With DFT-PBEsol, we obtain for Sc2Cu4Ga3Al in P-4m2 an electronic density of states near the Fermi level (within about 0.4 eV) of 0.523 states/eV per atom.

Calculations on a neutral Ni-on-Cr antisite (Ni_Cr) in Cr-Ir-Ni compound Cr2Ir9Ni in #123 (48 atoms/cell) with r2SCAN+rVV10 (remark: doubtful) yield an electronic density of states near the Fermi level (within about 0.4 eV) of 0.832 states/eV per atom, a spin polarization P close to the Fermi level of 17.04 %, a total spin magnetic moment of the cell of 0.902 μB and a max. atomic spin moment m_s of 2.335 μB.

Calculations on substitutional Mg on the In site (Mg_In) in Hf-Nb-In compound Hf5NbIn2 in #12 (sublattice concentration 1/8) with HSEsol yield an electronic density of states near the Fermi level (within about 0.4 eV) of 0.608 states/eV per atom.

With DFT-HSE06, we obtain for substitutional Au on the Pt site (Au_Pt) (site 1 of 2) in D0c AlPt3 (sublattice concentration 1/24) an electronic density of states near the Fermi level (within about 0.4 eV) of 0.387 states/eV per atom.